Simulation summary

K1 Na1 Te1 (Pnma, orthorhombic) by HSE06 => theoretical Eg (direct) 2.82 eV
As1 Cs1 F4 O1 (P21/c, monoclinic) by r2SCAN+rVV10 => volume 16.1 A^3/atom
Ag2 Ba1 S4 Sn1 (I222, orthorhombic) by r²SCAN => λ (r2SCAN, 0.05 holes/atom) 0.218, Allen–Dynes log-average phonon frequency (0.05 holes/atom, r2SCAN) 10.9 meV, Tc (anisotropic, r2SCAN, 0.05 holes/atom) 0.0 K, superconducting critical temperature Tc at a hole concentration of 0.05 per atom in r2SCAN 0.0 K
Ca4 O9 Ta2 (P21/c, monoclinic) by HSE06 (remark: without LO-TO splitting) => highest Γ-point phonon frequency 826 1/cm
N5 Sc4 Ti1 (C2/m, monoclinic), spin-orbit: if heavy by r²SCAN => electrical resistivity due to phonon scattering at 300 K in the direction of highest conductivity (r²SCAN plus any spin-orbit coupling correction) 16.79 μΩ·cm, ρ_max/ρ_min over directions (r2SCAN, SOC-corrected where applicable) 1.35, phonon contribution to the resistivity at 77 K from Ziman's formula with the r2SCAN functional and any spin-orbit coupling (SOC) correction 0.87 μΩ·cm, relative increase in electron-phonon resistivity with temperature at 300 K in r²SCAN (spin-orbit correction included, if any) 0.501 % per K, Drude relaxation time at 300 K (r2SCAN, with any spin-orbit correction) 17.2 fs, r²SCAN intraband plasma frequency with spin-orbit coupling correction, if any 3.91 eV
Mo1 O6 Sn3 (C2/c, monoclinic) by HSE06 => theoretical Eg (direct) 2.20 eV
Si1 Ta2 (Pnma, orthorhombic) by r²SCAN (remark: with spin-orbit coupling) => signed distance to the hull of all other phases (positive above) 38 meV/atom
Cu11 Mn13 O32 (R3, rhombohedral) by r2SCAN+U => volume 10.3 A^3/atom